First-principles data

Within PBE+D3, the (110) surface of rock-salt ZnO [Fm-3m] (9.2 Å film) (remark: doubtful: it includes the strain energy of another functional's geometry) is found to have a surface energy of 1.77 J/m2.

Within r2SCAN meta-GGA, Zr substituting for Ti in TiSi [Cmmm] (1 in 16) is found to have a density of states within about 0.4 eV of the Fermi level of 0.550 states/eV per atom.

Hf substituting for Zr (next to 4 S and 4 Se) in a sheet of ZrSeS₂ (1 in 8) was studied in HSE06@PBE (remark: doubtful), where its ionization potential equals 6.18 eV.

Within GGA-PBE, a neutral Au-on-Li antisite (next to 3 As, 4 Au, 3 Ga and 4 Li) in Li4Au2GaAs [R3m] (32-atom cell, from the pure elements) (remark: doubtful: it includes the strain energy of another functional's geometry) is found to have a formation energy of 0.95 eV.

Within GGA-PBE, a neutral vacancy on the Si sublattice (site 1 of 3) in ordered Ge₁.₅Si₁.₅N₄ [Pm, no. 6] (28-atom cell) is found to have a net spin moment of the cell of 4 μB.

Within GGA-PBEsol, Sn3N4 [I41/amd] is found to have a calculated widest gap near the Fermi level of 0.475 eV and a calculated gap between filled and empty levels of 0.475 eV. Measurements on Sn3N4 (γ, spinel, Fd-3m) find a band gap of 1.55 eV.

The (1 1 1) surface of face-centered cubic nickel (10.0 Å film) was studied in GGA-PBE, where its magnetic moment equals 0.66 μB/atom.

F substituting for O (site 1 of 4) in WTiRu₂O₈ [Cmm2, no. 35] (12.5% F) was studied in DFT-LDA (remark: doubtful: the average over energy may be far from the value at the Fermi level itself, and can even change the other way), where its density of states within about 0.4 eV of the Fermi level equals 0.331 states/eV per atom.